{"compound": "bare (100) face of TiN", "system": "reaction [C2H5S]* + Mo(CO)6 → [C2H5S]Mo(CO)5* + CO at a full inhibitor layer of diethyl sulfide (bound by Et2S → C2H5S* + C2H5*; 2.2 per nm²), simulation cell cross-section 1.78 nm²", "method": "r2SCAN+rVV10", "remark": "an unconfirmed saddle", "partial charge of the reacting C atom at the transition state from Bader analysis [e]": 1.04}
{"compound": "bare Ru(0001)", "system": "reaction HfCl4 → HfCl3* + Cl* at a full inhibitor layer of benzenethiol (bound by PhSH → C6H5S* + ½ H2; 1.9 per nm²), less one molecule per cell,, 1.57 nm² cell", "method": "r2SCAN+rVV10", "Hf–Cl distance between the reacting atoms in the transition state [Å]": 2.98, "Hf–Ru distance between the reacting atoms in the transition state [Å]": 2.97, "Cl–Ru distance between the reacting atoms in the transition state [Å]": 2.87}
{"compound": "bare W(110)", "system": "reaction Hf(OtBu)4 → C16H35HfO4* + H* (by C-H scission; Hf(OtBu)4 = tetrakis(tert-butoxo)hafnium) at a full inhibitor layer of butanethiol (bound by BuSH → C4H9S* + ½ H2; 6.1 per nm²), 1.48 nm² cell", "method": "rev-vdW-DF2//r2SCAN+rVV10", "remark": "not checked against measurements; from a constrained structure, not a true saddle", "transition-state level, with the zero of energy at the separated reactants [eV]": 6.36, "activation energy from the adsorbed state [eV]": 6.91, "shift of the transition-state energy by the inhibitor, inhibited less uninhibited surface, each at its best site [eV]": 8.59}
{"compound": "amorphous HfO₂ surface with 6.7 F atoms per nm²", "system": "reaction MoCl5 → MoCl4* + Cl*, simulation cell cross-section 1.19 nm²", "method": "rev-vdW-DF2//r2SCAN+rVV10", "remark": "not checked against measurements; one patch of a glass that a learned potential made; the slab has a lower form", "reaction energy with the products still adsorbed and the surface annealed, referenced to the separated reactants [eV]": -1.72}
{"compound": "amorphous SiO2 with 4.1 OH per nm²", "system": "reaction [C4H12NSi]* + RuCpEt(CO)2 → [C4H12NSi]Ru(C5H5)Et(CO)* + CO (RuCpEt(CO)2 = dicarbonyl(cyclopentadienyl)(ethyl)ruthenium) at a full inhibitor layer of bis(dimethylamino)dimethylsilane (bound by SiMe2(NMe2)2 + H* → SiC4H12N* + C2H7N; 2.1 per nm²), 1.45 nm² cell", "method": "rev-vdW-DF2//r2SCAN+rVV10", "remark": "not checked against measurements; from a constrained structure, not a true saddle; one patch of a glass that a learned potential made; the slab has a lower form", "transition-state level, with the zero of energy at the separated reactants [eV]": 1.84, "activation energy from the adsorbed state [eV]": 2.56}
{"compound": "clean (100) facet of Cu", "system": "reaction [C6H5N]H* + Hf(NMe2)4 → [C6H5N]Hf(NMe2)3* + HNMe2 (Hf(NMe2)4 = tetrakis(dimethylamido)hafnium) at a full inhibitor layer of aniline (bound by aniline → C6H6N* + ½ H2; 3.9 per nm²), less one molecule per cell,, 1.01 nm² supercell, gas pressure 10 Pa", "method": "transition-state theory on optB88-vdW//r2SCAN+rVV10", "remark": "not checked against measurements; with estimated vibrations", "log10 of the forward rate constant from the adsorbed state (s⁻¹) at 250 °C": -2.5}
{"compound": "clean (110) facet of Mo", "system": "reaction [C5H4N]* + MoO2Cl2 → Cl* + [C5H4N]MoO2Cl* at a full inhibitor layer of pyridine (bound by pyridine → C5H4N* + ½ H2; 4.6 per nm²), 1.54 nm² supercell, gas pressure 10 Pa", "method": "transition-state theory on optB88-vdW//r2SCAN+rVV10", "remark": "not checked against measurements; from a constrained structure, not a true saddle; the adsorbed precursor is ionized, so this holds only at about one per cell; with estimated vibrations", "log10 of the forward rate constant from the adsorbed state (s⁻¹) at 400 °C": -0.9}